crystal; symmetry; case; functional; remark; result
rhombohedral CuNi2Sn4; R-3m; (10-11) surface plane, 10.7 Å film; r2SCAN; -; work function 4.47 eV
tetragonal CdPb4S5; I4/m; (001) surface plane, 5.9 Å film; HSE06; -; calculated smallest direct gap 2.491 eV
monoclinic F6In2Zr; C2/m; (010) surface plane, 7.7 Å film; BEEF-vdW; doubtful: it includes the strain energy of another functional's geometry; surface energy 0.15 J/m²
tetragonal MnN2Ni; I-42d; (110) surface plane, 4.5 Å film; HSEsol; -; calculated band gap 0.00 eV